Simulation summary

## Ba2 S4 Ti1 (space group Pnma, orthorhombic), H at an interstitial site (H<sub>i</sub>), at the chemical potential limit most favorable to the defect
r²SCAN+rVV10 with HSE06 band edges results
midgap formation energy: 1.24 eV